Simulation summary

crystal, space group, method, result, measured
BeSe, P4/nmm, HSE06+D3, calculated electronic band gap 3.6 eV, "BeSe (adamantine, F-43m): band gap = 4.3 eV (300 K)"
monoclinic Br1 Cl2 Sc1, No. 12, rVV10, volume per atom 27 Å³ per atom, -